Simulation summary

NiCd3 (Pm-3m), Au substituting for Cd, 16.7% Au by PBEsol (remark: doubtful) -> volume change per atom -2.372 %
Mg₃PtAu₂ (P4/mmm), (110) slab, 11.2-Å-thick slab by r2SCAN -> surface energy σ 1.04 J m-2